crystal, symmetry, system, method, density of states within about 0.2 eV of the Fermi level [states/eV per atom]
Nb2WTiO8 (niobium tungsten titanium oxide), Cmmm, "(100)-oriented surface, 10.2 Å thick layer", r2SCAN+D3(BJ)-ATM, 0.369
Se, Pm-3m, "(111)-oriented surface, 6.4 Å thick layer", WC, 0.714